First-principles data

FeSi, (110)-oriented slab, ~14 Å thick, outermost Fe replaced by Ru by TASK -> work function Φ 4.67 eV
rock-salt CrN in Fm-3m, (001) surface, 4.1 Å film by PBEsol (remark: not the ground state) -> degree of spin polarisation around E_F 28.86 %, E_MCA (positive: easy axis, negative: easy plane) 0.027 meV atom⁻¹, E_MCA/A of the film (> 0 for easy axis) 0.209 mJ/m², orbital magnetic moment of the most magnetic element -0.023 μ_B
rhombohedral KNbO3 in R3m, substitutional Eu impurity at the K site (Eu_K), site fraction 1/9 by PBEsol (remark: doubtful) -> M_tot per cell 6.499 μ_B, largest local magnetic moment (spin contribution) 6.595 μ_B
tetragonal Heusler Rh2CoSb, (1 0 0) facet, 7.9 Å thick by HSE06 -> electronic density of states near the Fermi level (within about 0.2 eV) 0.383 states/eV per atom, degree of spin polarisation around E_F 2.24 %, largest local magnetic moment (spin contribution) 2.420 μ_B